{"formula": "rock-salt ZrN", "sg": "Fm-3m", "case": "(110) surface, 9.7 Å film", "xc": "PET-MAD-S 1.6 (machine-learned potential)", "surface energy σ [J m-2]": 2.81}
{"formula": "rocksalt calcium monoselenide", "case": "(001) facet, 11.8 Å thick film", "xc": "DFT-LDA", "remark": "doubtful: it includes the strain energy of another functional's geometry", "surface energy σ [J m-2]": 0.55}